Calculated properties

* uncovered (111) face of copper, As atom (bonded to 3 H, and to Cu of the surface) of intact adsorbed AsH3, θ = 1.14 nm⁻²: r²SCAN+rVV10 bond length As-H 1.51 Å, bond length As-Cu (to the surface) 2.36 Å, height above the adsorbate-free surface's top heavy atom 2.4 Å